Simulation summary

rev-vdW-DF2 run on H adatom on Ru(10-15) precovered with 8.9 NH per nm², A = 1.35 nm² finished: minimum adsorbate–surface H–Ru distance = 1.78 Å